CH$_{2}$C(CH)CH$_{2}$ on the (0001) surface of ruthenium precovered with 12.6 oxygen atoms per nm², A = 1.59 nm²
functional: rev-vdW-DF2
Bader charge on the adsorbate (net): -0.15 e
Δφ on adsorption: -0.60 eV
highest-frequency harmonic mode of the adsorbate: 3151 cm⁻¹

dissociation step [Au(H$_{2}$O)$_{2}$]⁺ = [Au(OH)(H$_{2}$O)] + H⁺ (aqueous)
functional: ωB97M-V/SMD//B3LYP-D4 with 12 explicit outer waters plus a DLPNO-CCSD(T) correction found without them
remark: the same calculation in ωB97M-V/SMD missed its lab check; the method's mean absolute error on like measurements is 1.9 log units
acidity constant pK_a at 25 °C: 2.9

CH$_{3}$N(CH)CH$_{2}$CN(CH$_{2}$)CH$_{3}$(a) → CH$_{3}$N(CH)CH$_{2}$CN(CH)CH$_{3}$(a) + H(a) on the Co(0001) facet
functional: rev-vdW-DF2
remark: not checked against measurements
reaction energy relative to isolated adsorbed species, without coadsorbate interactions: -0.18 eV

gallium monoarsenide, hydrogen atom occupying an arsenic lattice site, q = +2, H relaxed off-site, no electron–phonon scattering, defect density 1e20 cm⁻³
functional: HSE06 (partly with r²SCAN force constants) + T-matrix and Boltzmann transport
remark: the same calculation in r2SCAN missed its lab check on dopants that give free carriers; rough, as an atom is too loosely held to be harmonic
avg. phonon-defect scattering rate (ΔM only, f = 0.5 THz): 0.011 ns⁻¹
avg. phonon-defect scattering rate (ΔM only, f = 1 THz): 0.18 ns⁻¹
avg. phonon-defect scattering rate (ΔM only, f = 1.5 THz): 1.0 ns⁻¹
avg. phonon-defect scattering rate (ΔM only, f = 2 THz): 4.8 ns⁻¹
avg. phonon-defect scattering rate (ΔM only, f = 3 THz): 29 ns⁻¹
avg. phonon-defect scattering rate (ΔM only, f = 4 THz): 12 ns⁻¹

monoclinic ZrO$_{2}$($\bar{1}$11) hydroxylated to 4.5 bridged OH groups/nm², surface O atom (bonded to O and 3 Zr; 1.1 Å below the adsorbate-free surface's top heavy atom) beside reacted F2 (split into 2 × F (on Zr)), adsorption density 0.75 nm⁻²
functional: r²SCAN+rVV10
remark: other products may be lower
length of the O–O bond: 1.46 Å
shortest O–Zr bond: 2.24 Å
distance from O to its farthest bonded Zr neighbor: 2.34 Å

N(CH$_{3}$)$_{2}$ on Si-terminated t-WSi$_{2}$(112), A = 1.24 nm²
functional: r²SCAN+rVV10//rev-vdW-DF2
remark: not checked against measurements; the surface itself rearranges
adsorbate formation energy, averaged over all adsorbates at 5.6/nm², with respect to CH$_{4}$(g), NH$_{3}$(g) and H$_{2}$(g): 1.20 eV
adsorbate formation energy, averaged over all adsorbates at 6.4/nm², with respect to CH$_{4}$(g), NH$_{3}$(g) and H$_{2}$(g): 1.50 eV

amorphous phase of Al$_{2}$O$_{3}$, reaction Al-O + HF → Al-F + H-O of one molecule with one Al-O bond, attack at the Al of one AlO4 unit, 1.68 Å bond picked for low final-state energy, leaving O shared by 2 Al with a bridging angle of 125°
functional: r²SCAN+rVV10
remark: this method missed its lab check on reaction energies; a learned potential made the glass; other bonds change too; the search is unsure in glasses with a metal; the molecule falls apart with no barrier; the attacked bond doesn't fully break
reaction free energy (25 °C, 1 bar of each gas): -1.04 eV
reaction free energy (400 °C, 1 bar of each gas): -0.44 eV
reaction free energy (900 °C, 1 bar of each gas): 0.34 eV

S-covered Al(110) at a coverage of 1.1 S atoms/nm², starting from the clean surface, cell area 0.90 nm²
functional: r²SCAN+rVV10
n$_{bb}$,broken per simulation cell: 0.0

otherwise H-terminated Si$_{0.75}$Ge$_{0.25}$(001)-(2×1), coherently strained to Si (−1.0% strain), reaction Si2H6(g) → SiH3* + SiH3* (dissociative adsorption) at the two atoms of one dimer (bare Si and bare Si), surface supercell of 2.36 nm²
functional: transition-state theory on RPBE//r²SCAN+rVV10
remark: r2SCAN+rVV10 missed its lab check on barriers; one random arrangement of the alloy
log₁₀ of the rate of crossing the barrier from the gas, per free site, in s⁻¹, at p = 1 Torr and T = 400 °C: -3.5
log₁₀ of the rate of crossing the barrier from the gas, per free site, in s⁻¹, at p = 1 Torr and T = 600 °C: -2.2
log₁₀ of the rate of crossing the barrier from the gas, per free site, in s⁻¹, at p = 1 Torr and T = 800 °C: -1.3
log₁₀ of the rate of crossing the barrier from the gas, per free site, in s⁻¹, at p = 1 Torr and T = 1000 °C: -0.7

InGaZnO$_{4}$ (amorphous), Zn atom (bonded to 5 O; 3.58 Å from the defect) at interstitial H (charge +1; as a hydroxyl; nearest metals Zn at 2.5 Å, In at 2.6 Å, Ga at 3.0 Å, In at 3.0 Å and In at 3.2 Å)
functional: LAK on r²SCAN geometries
remark: such values missed their lab check; a learned potential made the glass; includes a lasting rearrangement of the glass
⁶⁷Zn quadrupolar coupling constant C_Q: 22.3 MHz

wolfram, vacancy-assisted diffusion of substitutional aluminum on tungsten sites, path: the lowest for long-range travel
functional: r2SCAN
activation barrier for hopping: 2.12 eV

amorphous oxide of In and Zn in the atomic ratio 1:3, O atom (bonded to 1 In and 3 Zn; 3.54 Å from the defect) at an O vacancy (charge +2; the missing O was bonded to 3 In and 1 Zn; nearest metals In at 2.0 Å, In at 2.2 Å, In at 2.6 Å, Zn at 2.8 Å and Zn at 2.9 Å)
functional: r2SCAN
remark: such values missed their lab check; a learned potential made the glass; includes a lasting rearrangement of the glass
NQCC C_Q for ¹⁷O: 2.50 MHz
quadrupole asymmetry parameter η: 0.58